Simulation summary

We ran a dielectric-dependent hybrid + spin-orbit coupling on the β-Al0.25In0.25Ga1.5O3–β-Ga1.75Al0.25O3 heterointerface, strained to β-Ga2O3 (001) (remark: this method failed a lab check: barrier for holes) and found that its valence-band edge of β-Al0.25In0.25Ga1.5O3 above that of β-Ga1.75Al0.25O3 is 4.5e-05 eV.
When the CaSnO3–SrGe0.5Ti0.5O3 heterointerface, strained to SrTiO3 (001) is calculated with a dielectric-dependent hybrid + spin-orbit coupling, the valence-band edge of CaSnO3 above that of SrGe0.5Ti0.5O3 is -0.795 eV, the computed band gap Eg of CaSnO3 is 5.19 eV and the computed band gap Eg of SrGe0.5Ti0.5O3 is 4.63 eV.
We ran a dielectric-dependent hybrid + spin-orbit coupling on the β-Ga1.75Al0.25O3–β-Ga0.5Al1.5O3 heterointerface, strained to β-Ga1.75Al0.25O3 (010) (remark: this method failed a lab check: barrier for holes) and found that its valence-band edge of β-Ga1.75Al0.25O3 above that of β-Ga0.5Al1.5O3 is 0.178 eV.
We ran a dielectric-dependent hybrid + spin-orbit coupling on the β-AlGa0.75In0.25O3–β-AlGaO3 heterointerface, strained to β-AlGa0.75In0.25O3 (−201) (remark: this method failed a lab check: barrier for holes) and found that its valence-band edge of β-AlGa0.75In0.25O3 above that of β-AlGaO3 is 0.174 eV.